PBE+D3(BJ) run on TiWMoReS8 (space group Pmm2) finished: energy of formation = -0.99 eV/atom
DFT (LDA) run on CsVF4 (space group P-62m) (remark: doubtful: it includes the strain energy of another functional's geometry) finished: energy of formation = -3.07 eV/atom
DFT-PBEsol run on In3GaAlPAs4 (space group Cm) finished: energy of formation = -0.26 eV/atom
DFT-PBE run on HfRhGa (space group P-62m) finished: energy of formation = -0.81 eV/atom
DFT-r2SCAN run on TiTaCN (space group R3m) finished: energy of formation = -1.27 eV/atom
MACE-MPA-0 (machine-learned potential) run on AgAuRe2O8 (space group I-4) finished: energy of formation = -1.29 eV/atom
DFT (LDA) run on Cs4Ba5Na3 (space group Amm2) finished: energy of formation = 0.13 eV/atom
optB88-vdW run on ScGe2SbS5 (space group P3m1), 2D form, 1 layer (remark: doubtful: it includes the strain energy of another functional's geometry) finished: energy of formation = -0.88 eV/atom
MACE-MPA-0 (machine-learned potential) run on MoCrSiGe (space group P21) finished: energy of formation = -0.22 eV/atom
DFT-PBE run on CaF2-type NiSi2 finished: energy of formation = -0.35 eV/atom; vs lab value: formation enthalpy = -94.5 kJ/mol (298 K)
r²SCAN+rVV10 run on TaSnSe4 (space group P2/m), 2D form, 1 layer (remark: doubtful: it includes the strain energy of another functional's geometry) finished: energy of formation = -0.56 eV/atom
DFT-PBEsol run on GaAlSbBi (space group R3m) (remark: doubtful: it includes the strain energy of another functional's geometry) finished: energy of formation = -0.01 eV/atom
DFT-r2SCAN run on Sc3AlIn2N6 (space group Pmm2) finished: energy of formation = -1.23 eV/atom
r²SCAN+SOC run on IrRh5 (space group C2/m) (remark: doubtful: it includes the strain energy of another functional's geometry) finished: energy of formation = -0.01 eV/atom
DFT (LDA) run on InGa2Sb3Te9, sheet finished: energy of formation = -0.10 eV/atom
PET-OMat-S (machine-learned potential) run on Ga5P2As2Sb (space group I-4m2) finished: energy of formation = -0.30 eV/atom